- C28H20N2O4 [C2/c], at 3 GPa: DD-r²SCANH calculated minimum direct band gap 2.472 eV
- Hf4CrAlN2 [P-6m2]: MACE-MPA-0 (machine-learned potential) E_f -0.86 eV per atom
- Bi2Si3O9 [P6_3/m], +0.75% biaxial strain in the (10-10) plane: SevenNet-l3i5 (machine-learned potential) average volume per atom 14.6 Å3/atom
- FrKMnF5 [Pmmm]: HSE06 average volume per atom 20.5 Å3/atom
- Ti7Co [Pm-3]: EAM (force field) average volume per atom 17.2 Å3/atom
- WHf2SSe5 [Cm], on the lattice of VHf2SSe5: r²SCAN+D3(BJ) calculated bandgap energy 0.00 eV
- AlGa4NAs4 [R3m]: r²SCAN average volume per atom 20.2 Å3/atom
- Ge3SeTe2 [Pmmn], +2.4% uniaxial strain along [100]: BEEF-vdW calculated bandgap energy 0.58 eV